Computed values

BiLaO2 [P-1] by r2SCAN+rVV10 => theoretical density 7.43 g/cc, signed distance to the hull of all other phases (positive above) 136 meV/atom, cohesive energy per atom 5.62 eV atom⁻¹
Fe2ZrSi2 [I4/mmm] by DFT-r2SCAN => theoretical density 6.03 g/cc, signed distance to the hull of all other phases (positive above) -11 meV/atom, cohesive energy per atom 5.43 eV atom⁻¹, N(EF) 0.26 per eV per atom
Au5AgSe3 [P63/mcm] by r2SCAN+rVV10 => theoretical density 11.68 g/cc, signed distance to the hull of all other phases (positive above) 170 meV/atom, cohesive energy per atom 3.28 eV atom⁻¹, N(EF) 0.05 per eV per atom
zinc blende SiC by r2SCAN+rVV10 => theoretical density 3.23 g/cc, cohesive energy per atom 6.59 eV atom⁻¹ [lab value: density 3.2 g/cm³ (β, powder), cohesive energy 300 kcal/mol (β)]
VCuN2 [Pna21] by DFT-r2SCAN => theoretical density 5.45 g/cc, cohesive energy per atom 5.05 eV atom⁻¹
Fr3SbTe4 [I-43m] by r2SCAN+rVV10 => theoretical density 5.51 g/cc, signed distance to the hull of all other phases (positive above) 47 meV/atom
Au2Sn3 [P63/mmc], no spin by DFT-r2SCAN => theoretical density 9.56 g/cc, cohesive energy per atom 3.42 eV atom⁻¹, N(EF) 0.339 per eV per atom
GeNb2O5 [P-1] by DFT-r2SCAN => theoretical density 4.80 g/cc, signed distance to the hull of all other phases (positive above) 55 meV/atom, cohesive energy per atom 6.34 eV atom⁻¹, N(EF) 0.16 per eV per atom